Calculated properties

We ran r2SCAN-D4//PBE0-D3(BJ) on the gas-phase reaction W(NEtMe)5 → WH(NEtMe)4 + MeN=CHMe (remark: not checked against measurements; the saddle lies below the separated products) and found that its Δ‡H at 298 K (one step) is 103.1 kJ mol⁻¹.
We ran r2SCAN-D4//ωB97X-D3(BJ) on the protolytic elimination of HCl from MoOCl₄ + HI to form MoOCl₃I in the gas phase (remark: the same calculation in ωB97M-V missed its lab check on activation energies) and found that its enthalpic barrier at 298 K from infinitely separated reactants along the singlet reaction path is 43.3 kJ mol⁻¹.
When the gas-phase reaction TiCp(OMe)3 + H2 → TiCpH(OMe)2 + MeOH is calculated with r2SCAN-D4//PBE0-D3(BJ) (remark: not checked against measurements), the enthalpy of activation, ΔH‡, at T = 298 K for a single step, with separated reactants as the zero of enthalpy is 136.7 kJ mol⁻¹.
We ran ωB97M(2)//PBE0-D3(BJ) on the gas-phase reaction BCl2(NEt2) → BHCl2 + EtN=CHMe (remark: not checked against measurements) and found that its Δ‡H at 298 K (one step) is 248.4 kJ mol⁻¹.